DFT results

Within r²SCAN, the recoil ejection of SiH from the surface of Si(100)-(2×1), with one NH2 and one H on each dimer, and every NH2 on the same side of the row (center-of-mass impulse on SiH along the outward normal, with its Si atom 2.28 Å below the highest atom and 3 Si-Si bonds to the substrate, cell area 1.18 nm², T = 0 K) (remark: this method missed its lab check on differences between elements' cohesive energies) is found to have an unrelaxed binding energy of SiH (cost of removal as a neutral unit, all atoms fixed) of 7.04 eV.